DFT results

Within DFT-PBEsol, rock-salt calcium selenide is found to have an atomic volume of 25.4 Å^3/atom.

The (010) surface of Cd3SeTe2 in Imm2 (20.2 Å film) was studied in DFT (LDA), where its calculated E_g (direct) equals 0.722 eV.

A sheet of Bi4Sb2Te9 in C2/m (1 layer) was studied in PBE+D3(BJ), where its mean nearest-neighbour distance equals 3.049 Å, its distance between the outermost atomic planes equals 7.623 Å, its length of lattice vector a equals 4.308 Å and its length of lattice vector b equals 22.44 Å.

Within PBE+D3(BJ), the (100) surface of CaGe2Zn2 in P4/nmm (film 8.5 angstroms in thickness) is found to have a DOS within ~0.2 eV of E_F of 0.304 states/eV per atom.

Within SevenNet-0 (machine-learned potential), the (110) surface of rock-salt YN in Fm-3m (6.9 Å film) is found to have a surface formation energy of 1.70 J/m2.

The (001) surface of thenardite-type silver sulfate (film 9.2 angstroms in thickness) was studied in DFT (LDA), where its calculated E_g (direct) equals 1.417 eV.

Within HSE06@PBE, the (10-10) surface of GaInO3 II (film 5.7 angstroms in thickness) is found to have a calculated band gap of 3.06 eV. Measurements on bulk GaInO3 (β-Ga2O3 type, C2/m) find a band gap of 3.3 eV (approximate).

HfTiAg in I4mm was studied in DFT-PBEsol, where its elastic modulus C13 equals 109.4 GPa, its elastic modulus C33 equals 157.3 GPa, its elastic modulus C44 equals 77.19 GPa, its polycrystalline Poisson's ratio ν (Hill average) equals 0.316, its isotropic aggregate V_P equals 4.381 km/s and its aggregate shear-wave velocity V_S equals 2.273 km/s.

Within DFT (LDA), CoFe2Ni5Pt8 in I-42m (remark: doubtful: it includes the strain energy of another functional's geometry) is found to have an E_form of -0.04 eV per atom.

The (010) surface of Cu3In2O6Sc in C2/m (film 14.8 angstroms in thickness) was studied in r2SCAN+D3(BJ)-ATM (remark: doubtful: it includes the strain energy of another functional's geometry), where its surface formation energy equals 1.20 J/m2.

Within DFT-PBEsol, S substituting for N (site 1 of 4) in Pb3Si3N8 in C2 (12.5% S) is found to have a DOS within ~0.4 eV of E_F of 0.202 states/eV per atom.

Within DFT-PBEsol, the (110) surface of CsCl-type AuMg (film 9.2 angstroms in thickness) is found to have a mean nearest-neighbour distance of 2.790 Å, a film thickness (nucleus to nucleus) of 7.042 Å and a smallest interatomic separation of 2.759 Å.

Within DFT-PBE, zinc-blende boron arsenide is found to have an E_form of -0.02 eV per atom.

Within DFT-r2SCAN, lithium hexafluorophosphate (LiPF6) in R-3 is found to have a length of lattice vector a of 4.789 Å and a c lattice constant of 12.56 Å. When it is measured, a = 4.932, c = 12.65 Å (rhombohedral, hexagonal axes).

Within DFT-HSE06, In2CS in P3m1 (under +1% of biaxial strain in the (0001) plane (on the ordered crystal's own axes)) is found to have a calculated largest eigenvalue gap in the neighborhood of the Fermi level of 0.465 eV and a calculated HOMO-LUMO gap of 0.465 eV.

The (001) surface of CrB-type niobium monoboride (film 4.7 angstroms in thickness) was studied in vdW-DF-C09 (remark: doubtful: it includes the strain energy of another functional's geometry), where its surface formation energy equals 3.86 J/m2.